Calculated properties

Within PET-MAD-S 1.6 (machine-learned potential), YGaH6 (R-3m) is found to have a Hill shear modulus of 23.76 GPa, a Hill Young's modulus EH of 61.81 GPa, an elastic constant C11 of 115.6 GPa, an elastic constant C12 of 34.86 GPa, an elastic constant C13 of 14.40 GPa and an elastic constant C33 of 109.1 GPa.